* Ir2Si-terminated MnP-type IrSi(101) / 7 atomic planes of Ta-terminated rock-salt TaN(111) / Ir2Si-terminated MnP-type IrSi(101) junction, bottom layer first, near-coincidence cell with 4, 12 and 4 surface unit cells, strain no more than 3.1%, twist angles between neighbouring crystals' close-packed directions θ_1 = 13°, θ_2 = 13°, parallel lead orientations (no twin): LAK + Landauer transport (remark: the same calculation in r2SCAN missed its lab check on sharp joins of pure metals; an idealized interface; a layer is distorted or partly rebuilt; a lower structure may exist) areal resistance 10.4 fΩ m², mean probability of electron backscattering at the interface 69.4 %, area-normalized Landauer conductance 0.06651 ×10¹⁵ S/m²
* single gas-phase pair of neutral S and Lu atoms, lowest-lying state found, measured from the free-atom dissociation limit: scalar-relativistic PBE0 (remark: not checked against measurements) E_int at R = 0.25 Å 10553.3 eV, E_int at R = 0.3 Å 6694.7 eV, E_int at R = 0.35 Å 4469.4 eV, E_int at R = 0.4 Å 3099.5 eV, E_int at R = 0.45 Å 2198.1 eV, E_int at R = 0.5 Å 1578.2 eV
* an O vacancy holding one H in amorphous Ga-Zn oxide (Ga:Zn = 5:1), mean over sites: DD-PBE0 (remark: a learned potential made the glass; not checked against measurements) vacancy-filling energy per H relative to H2 gas, with charge 0 empty and +1 filled and the Fermi energy at the conduction-band minimum (negative if favorable) 0.94 eV, vacancy-filling energy per H relative to H2 gas, with charge +2 empty and +1 filled and the Fermi energy at the conduction-band minimum (negative if favorable) -1.64 eV
* the Cu vacancy on fcc Cu(100), ideal cut: r2SCAN + transition-state theory with r2SCAN vibrations (remark: this method missed its lab check on pure metals' adatoms) log10 of the single-defect diffusivity in cm² s⁻¹ at 300 °C -6.1, log10 of the surface-layer thickness times mass-transport surface diffusivity, δD_s, in cm³/s at 100 °C -24.1, log10 of the surface-layer thickness times mass-transport surface diffusivity, δD_s, in cm³/s at 300 °C -19.0, log10 of the surface-layer thickness times mass-transport surface diffusivity, δD_s, in cm³/s at 400 °C -17.6
* individual H2O molecule on an unsupported graphene monolayer containing a single-ring six-vacancy cluster with 6 O_C substitutions on its rim: rev-vdW-DF2 on r2SCAN+rVV10 geometries (remark: r2SCAN+rVV10 missed its lab check on the few such cases measured; partly strain, at r2SCAN+rVV10's lattice constant) E_TS − E_sheet − E_gas for permeation 0.013 eV, ΔE‡ for passage through the sheet from the physisorption well 0.289 eV
* reduced-density amorphous InGaZnO4 (ρ = 5.53 g cm⁻³), O atom (bonded to 1 In, 1 Ga and 1 Zn; 3.77 Å from the defect) at an O vacancy holding one H (charge +1; as H on metal; the missing O was bonded to 2 In, 1 Ga and 1 Zn; nearest metals Ga at 1.7 Å, Zn at 2.0 Å, In at 2.6 Å, In at 2.9 Å and Ga at 3.2 Å): HSE06 on r2SCAN geometries (remark: such values missed their lab check; a learned potential made the glass) NQCC C_Q for ¹⁷O 6.14 MHz
* gas-phase dissociative electron attachment e⁻ + GeMe3F → GeMe3⁻ + F: PBE0-D3(BJ)//ωB97X-D3(BJ) (remark: not checked against measurements) thermodynamic threshold energy at 0 K 4.50 eV
* electron-induced dipolar dissociation of gaseous BF(OH) into F⁻ and B(OH)⁺: CCSD(T)//ωB97X-D3(BJ) (remark: not checked against measurements) thermodynamic threshold energy at 0 K 11.39 eV
* a-InZnO (In:Zn = 1:1), In atom (bonded to 5 O and 1 H; to 6 O without the defect; 1.86 Å from the defect) at an O vacancy holding two H (charge 0; as two H on metals; the missing O was bonded to 3 In and 1 Zn; nearest metals Zn at 1.9 Å, In at 2.1 Å, In at 2.2 Å, In at 2.7 Å and Zn at 3.2 Å): LAK on r2SCAN geometries (remark: such values missed their lab check, which had only other elements; a learned potential made the glass) indium-115 quadrupolar coupling C_Q 211 MHz
* bare W(110), C atom (in C2H5; bonded to 3 H and C, and to W of the surface) of reacted EtI (split into C2H5 (on W) and I (on W)), coverage 0.88 per nm²: r2SCAN ΔSCF on r2SCAN+rVV10 geometries (remark: not checked against measurements; other products may be lower) core-level C 1s binding-energy shift (relative to C bonded to 3 H and C in gaseous EtI, after adding the adsorbate-free surface's work function) -0.98 eV, initial-state part of the C 1s shift (relative to C bonded to 3 H and C in gaseous EtI, after adding the adsorbate-free surface's work function) 1.99 eV, final-state (screening) part of the C 1s shift (relative to C bonded to 3 H and C in gaseous EtI, after adding the adsorbate-free surface's work function) -2.97 eV
* amorphous 3:1:1 indium-gallium-zinc oxide, In atom (bonded to 6 O; 2.83 Å from the defect) at interstitial H (charge +1; as a hydroxyl; nearest metals In at 2.4 Å, In at 2.8 Å, Zn at 2.8 Å, In at 2.8 Å and In at 2.9 Å): HSE06 on r2SCAN geometries (remark: such values missed their lab check, which had only other elements; a learned potential made the glass) indium-115 quadrupolar coupling C_Q 179 MHz
* loss of one F atom from adsorbed AlF3 to the Al/Ir-terminated IrAl(110) surface, leaving AlF2* and F*: r2SCAN+rVV10//rev-vdW-DF2 (remark: the same calculation in rev-vdW-DF2 missed its lab check) forward barrier E_a,fwd, referenced to the adsorbed reactant 0.88 eV, transition-state energy referenced to the vapor-phase reactant -1.61 eV
* the gas-phase ion-pair formation e⁻ + ZrI → Zr⁺ + I⁻ + e⁻: ωB97M-V//ωB97X-D3(BJ) (remark: not checked against measurements; a ground state's spin is unsure; an atom's spin-orbit lowering may be too small) thermodynamic threshold energy at 0 K 6.75 eV
* dimerized Si(100) (2×1) with a monolayer of F, one on each dimer atom, C atom (in C5H13AlO; bonded to 3 H and C; one of 2 alike) of reacted AlMe2(OiPr) (turned into C5H13AlFO (with F from the slab, on Si)), areal coverage of 0.85 per square nanometer: PBEsol ΔSCF on r2SCAN+rVV10 geometries (remark: its lab check passed, but had no case like this; other products may be lower) carbon 1s ionisation energy referred to the adsorbate-free surface's vacuum level after calibration against a single measured line 290.70 eV
* Mo(110) with half a monolayer of O adsorbed at three-fold hollows in a (2×1) pattern, O atom (bonded to C; O-C 1.14 Å) of intact adsorbed W(CO)6, areal coverage of 0.89 per square nanometer: r2SCAN+rVV10 (remark: at best metastable, as a reacted form is lower) z − z(top heavy atom of the adsorbate-free surface) 3.8 Å
* SiCl2F adsorbate on the Si termination of hexagonal MoSi2(10-11): RPBE//rev-vdW-DF2 (remark: the same calculation in rev-vdW-DF2 missed its lab check) E_f (vs. HF(g), SiH4(g), HCl(g), H2(g)) -2.42 eV